Computed values

- Bi2 Cs2 Ni1 (space group Cmcm), without spin polarization: DFT-r2SCAN E_form -0.21 eV per atom
- Hf4 Mn7 Nb2 (space group R3̄m): DFT-r2SCAN volume 16.4 Å³ per atom
- Ir1 Ni2 O5 (space group P1̄): r2SCAN+U E_form -1.02 eV per atom
- Gd2 Ge2 O7 (space group P1): DFT-r2SCAN density 6.63 g/cm^3, E_hull (compound itself excluded from the hull) 8 meV/atom, E_coh per atom 6.02 eV per atom; vs observed: Gd2 Ge2 O7 (phase not stated): density = 6.7 g/cm³